Within DFT (PBEsol), Al5InN6 (aluminum indium nitride) (space group P2/m, #10) (remark: doubtful) is found to have an average electron effective mass of 0.36 mₑ. AsSeF (space group P2_1, #4) was studied in DFT-LDA, where its average electron effective mass equals 0.45 mₑ.